First-principles data

[RPBE] CoSi [P2₁3], vanadium substituting for Si (remark: not checked against measurements): formation energy relative to that of V's most stable site (extreme Co-rich limit, where a native defect costs no energy) = 0.00 eV, formation energy relative to that of V's most stable site (extreme Si-rich limit, where a native defect costs no energy) = 1.09 eV, formation energy relative to that of V's most stable site (chemical potentials midway between their two extremes) = 0.00 eV
[GGA-PBEsol] MoSi2 [I4/mmm], V on Mo's site (remark: not checked against measurements): formation energy relative to that of V's most stable site (extreme Mo-rich limit, where a native defect costs no energy) = 1.80 eV, formation energy relative to that of V's most stable site (extreme Si-rich limit, where a native defect costs no energy) = 0.00 eV, formation energy relative to that of V's most stable site (chemical potentials midway between their two extremes) = 0.00 eV